Q: What does rigid-ion Morse (force field) give for SrAl2O4 [Pnma] (remark: without LO-TO splitting)?
A: The top zone-centre optical mode is 840 cm⁻¹.